Simulation summary

Crystal; System; Theory; Remark; Average Bi nearest-neighbor distance [angstrom]; Minimum nearest-neighbor bond length d_min of Bi [angstrom]; Longest bond length around Bi [angstrom]; Bi off-center displacement [angstrom]; Average first-nearest-neighbor (1NN) distance at the host site prior to substitution [angstrom]
heavily doped β-Ga2O3 (C2/m) in which Bi occupies 1.67% of the Ga positions (N_Bi = 6.3×10²⁰ cm⁻³); ordered neutral dopant array, site with 6 oxygen neighbours, undoped r2SCAN cell, site symmetry m; r2SCAN; not checked against measurements; 2.292; 2.220; 2.364; 0.19; 1.998